[PBEsol] α-cristobalite SiO2(101) with 4.9 single silanols per nm², band of the symmetric N-C stretch of CH2 bonded to C and N (mixed with the Si-N stretch of N bonded to two C and Si; C-C stretch of CH3 bonded to C; one mode per cell) at the reacting site after the step O-H* + SiMe3(NEt2) → O-SiMe2(NEt2)* + CH4, 1.6 nm² cell (remark: such values missed their lab check in r2SCAN+rVV10; the product may have lower forms): harmonic wavenumber = 873 cm-1